Simulation summary

Within PBE0, CaFe2O4-type BaDy2O4 is found to have a high-frequency relative permittivity of 3.84, a minimum optical phonon frequency at q = 0 of 49 cm-1 and a highest Γ-point phonon frequency including LO–TO splitting of 585 cm-1.
Sc2InO [Cmcm] was studied in r2SCAN, where its r2SCAN square-wire resistivity ρ (w = 8 nm, T = 300 K, any SOC correction included) equals 39.4 μΩ cm, its Drude relaxation time at 300 K (r2SCAN, with any spin-orbit correction) equals 13.7 fs, its ρph(77 K) from Ziman's formula (r2SCAN, with any SOC correction) equals 6.51 μΩ cm, its ħω_p (r²SCAN) equals 2.79 eV, its temperature coefficient of the phonon-limited resistivity at 300 K (r2SCAN, with any spin-orbit correction) equals 0.384 % per K and its maximum-to-minimum directional resistivity ratio from r2SCAN with any spin-orbit coupling correction equals 4.46.